As$_4$SiS$_8$ (No. 216), P = 0.5 GPa / r²SCAN / unit cell dimension a 10.46 Å / density 3.394 g cm⁻³ / ⟨d$_{NN}$⟩ 2.308 Å / d$_{min}$(S–first shell) 2.132 Å / first-shell S bond distance (max.) 2.418 Å / volumetric change -1.072 %
HfSnO$_4$ (No. 113) / r²SCAN / unit cell dimension a 4.799 Å / lattice parameter c 6.438 Å / density 8.091 g cm⁻³ / ⟨d$_{NN}$⟩ 2.068 Å
PbAt$_2$ (No. 186), under uniaxial strain of -1.2% in the [11$\bar{2}$0] direction / r2SCAN+rVV10 / unit cell dimension a 4.607 Å / lattice parameter c 14.59 Å / density 7.829 g cm⁻³ / ⟨d$_{NN}$⟩ 3.309 Å / d$_{min}$(Pb–first shell) 3.308 Å / first-shell Pb bond distance (max.) 3.313 Å
TiZr$_3$SSe$_7$ (No. 156) / HSE06+D3 / unit cell dimension a 3.707 Å / lattice parameter c 24.91 Å / density 5.078 g cm⁻³ / ⟨d$_{NN}$⟩ 2.628 Å / d$_{min}$(Se–first shell) 2.579 Å / first-shell Se bond distance (max.) 2.683 Å
Ag$_2$Zn$_2$TeO$_6$ (No. 12) / PBEsol / unit cell dimension a 5.341 Å / unit cell dimension b 9.189 Å / lattice parameter c 6.307 Å / density 6.186 g cm⁻³ / ⟨d$_{NN}$⟩ 1.996 Å / cell angle beta (conventional cell) 98.57 deg
FrLuSe$_2$ (No. 194) / r²SCAN / unit cell dimension a 4.175 Å / lattice parameter c 16.97 Å / density 7.207 g cm⁻³ / ⟨d$_{NN}$⟩ 3.045 Å
SrPd$_2$SiAs (No. 107) / r²SCAN / unit cell dimension a 4.323 Å / lattice parameter c 10.17 Å / density 7.051 g cm⁻³ / ⟨d$_{NN}$⟩ 2.611 Å
Sr$_2$Mg$_3$O$_5$ (No. 71), under uniaxial strain of -0.8% in the [001] direction / r²SCAN / unit cell dimension a 3.385 Å / unit cell dimension b 4.122 Å / lattice parameter c 18.43 Å / density 4.239 g cm⁻³ / ⟨d$_{NN}$⟩ 2.127 Å / d$_{min}$(Sr–first shell) 2.614 Å
InGaN2 (R-3m), +0.8% biaxial strain in the (10-10) plane / r²SCAN / unit cell dimension a 3.135 Å / lattice parameter c 15.60 Å / density 7.919 g cm⁻³ / ⟨d$_{NN}$⟩ 2.174 Å / d$_{min}$(In–first shell) 2.306 Å / first-shell In bond distance (max.) 2.306 Å
LiSb$_3$O$_4$Cl$_2$ (No. 38), +2% biaxial strain parallel to (100) / HSE06 / unit cell dimension a 5.268 Å / unit cell dimension b 5.397 Å / lattice parameter c 12.06 Å / density 4.911 g cm⁻³ / ⟨d$_{NN}$⟩ 2.317 Å / d$_{min}$(Li–first shell) 2.071 Å
W$_2$Ge$_3$ (No. 139) / r²SCAN / unit cell dimension a 3.253 Å / lattice parameter c 14.30 Å / density 12.85 g cm⁻³ / ⟨d$_{NN}$⟩ 2.679 Å
IrIn$_2$ (No. 12), +3% biaxial strain parallel to (001) / r²SCAN / unit cell dimension a 9.887 Å / unit cell dimension b 3.944 Å / lattice parameter c 7.368 Å / density 11.28 g cm⁻³ / ⟨d$_{NN}$⟩ 2.729 Å / d$_{min}$(In–first shell) 2.741 Å
Nb2AsP (Pc) / r²SCAN / unit cell dimension a 4.809 Å / unit cell dimension b 4.809 Å / lattice parameter c 6.281 Å / density 7.218 g cm⁻³ / ⟨d$_{NN}$⟩ 2.566 Å / cell angle beta (conventional cell) 112.5 deg
ordered K$_{0.75}$Na$_{0.25}$Cl (No. 65) / r²SCAN / unit cell dimension a 8.699 Å / unit cell dimension b 12.27 Å / lattice parameter c 4.334 Å / density 2.026 g cm⁻³ / ⟨d$_{NN}$⟩ 3.009 Å
Sr$_4$Po$_3$S (No. 221) / r²SCAN / unit cell dimension a 6.688 Å / density 5.604 g cm⁻³ / ⟨d$_{NN}$⟩ 3.344 Å
NbNiSn (No. 216), P = 1.5 GPa / r²SCAN / unit cell dimension a 5.955 Å / density 8.504 g cm⁻³ / ⟨d$_{NN}$⟩ 2.578 Å / d$_{min}$(Sn–first shell) 2.578 Å / first-shell Sn bond distance (max.) 2.578 Å / volumetric change -0.946 %